Calculated properties

Compound	Symmetry	System	Functional	Remark	Result	measured
Ba2CdAs2	Cmc21	(130) surface	HSE06, as a correction to r2SCAN+rVV10	-	HSE06-calculated ionization energy (IE) 3.07 eV; EA (HSE06, most stable surface) 1.89 eV	-
Ga3AlN4	Pm	(001) surface	HSE06, as a correction to r2SCAN+rVV10	-	HSE06-calculated ionization energy (IE) 6.48 eV; EA (HSE06, most stable surface) 2.72 eV	-
post-perovskite alumina	-	(011)-oriented surface	HSE06, as a correction to r2SCAN+rVV10	about 1.9 eV less on a face of like energy; a learned potential puts a cut that couldn't be used 0.32 J/m² lower; the crystal distorts in a learned potential	HSE06-calculated ionization energy (IE) 9.35 eV; EA (HSE06, most stable surface) 2.80 eV	Al2O3 (amorphous): electron affinity 3 eV
stannite-type InZn2CuSe4	-	(110)-oriented surface	HSE06, as a correction to r2SCAN+rVV10	-	HSE06-calculated ionization energy (IE) 5.81 eV; EA (HSE06, most stable surface) 4.23 eV	-
monoclinic Cu2SiS3	No. 9	(010)-oriented surface	HSE06, as a correction to r2SCAN+rVV10	-	HSE06-calculated ionization energy (IE) 5.98 eV; EA (HSE06, most stable surface) 3.45 eV	-
TiNa2P2	No. 72	(010)-oriented surface, atoms: as cut, against: CdTe	HSE06, as a correction to r2SCAN+rVV10	-	HSE06-calculated ionization energy (IE) 3.33 eV; electron affinity χ calculated with HSE06 2.43 eV	-
HgCu2SiTe2S2	No. 5	(101)-oriented surface	HSE06, as a correction to r2SCAN+rVV10	-	HSE06-calculated ionization energy (IE) 5.57 eV; electron affinity χ calculated with HSE06 4.52 eV	-
ScTa3O9	P21/m	(10-2) surface	HSE06, as a correction to r2SCAN+rVV10	-	HSE06-calculated ionization energy (IE) 8.74 eV; EA (HSE06, most stable surface) 3.80 eV	-
YTOS (Y2Ti2O5S2)	No. 139	(100)-oriented surface	HSE06, as a correction to r2SCAN	-	HSE06-calculated ionization energy (IE) 5.57 eV; electron affinity χ calculated with HSE06 3.59 eV	-
CsNaTe	P4/nmm	(001) surface	HSE06, as a correction to r2SCAN	-	HSE06-calculated ionization energy (IE) 3.29 eV; electron affinity χ calculated with HSE06 0.36 eV	-
InCrB2O6	No. 148	(10-14)-oriented surface	HSE06, as a correction to r2SCAN+U+rVV10	-	HSE06-calculated ionization energy (IE) 8.01 eV; EA (HSE06, most stable surface) 2.96 eV	-
SD-Li2PO2N	-	(010)-oriented surface	HSE06, as a correction to r2SCAN+rVV10	-	HSE06-calculated ionization energy (IE) 7.20 eV; electron affinity χ calculated with HSE06 -0.45 eV	-
InCuGeS4	No. 82	(100)-oriented surface	HSE06, as a correction to r2SCAN+rVV10	-	HSE06-calculated ionization energy (IE) 7.03 eV; EA (HSE06, most stable surface) 4.59 eV	-
lithium hexafluoroplatinate(IV) (Li2PtF6)	No. 136	(101)-oriented surface	HSE06, as a correction to r2SCAN+rVV10	about 1.2 eV more on a face of like energy	HSE06-calculated ionization energy (IE) 8.99 eV; electron affinity χ calculated with HSE06 4.17 eV	-
BeZn3S4	No. 121	(110)-oriented surface	HSE06, as a correction to r2SCAN+rVV10	-	HSE06-calculated ionization energy (IE) 6.84 eV; EA (HSE06, most stable surface) 2.78 eV	-
ZnK2Te2	No. 72	(010)-oriented surface	HSE06, as a correction to r2SCAN+rVV10	-	HSE06-calculated ionization energy (IE) 4.32 eV; EA (HSE06, most stable surface) 1.45 eV	-